Calculated properties

BeCu2SiTe4 [I-42m] was studied in HSE06, where its calculated minimum vertical gap between the valence and conduction bands equals 1.06 eV. Within r2SCAN, InO3W [C2/c] is found to have a calculated minimum vertical gap between the valence and conduction bands of 1.45 eV. Within HSE06, BaFe3O6Rb [C2221] is found to have a calculated minimum vertical gap between the valence and conduction bands of 4.30 eV. HfMnSc2Se6 [I41/amd] was studied in r2SCAN+rVV10, where its calculated minimum vertical gap between the valence and conduction bands equals 0.88 eV.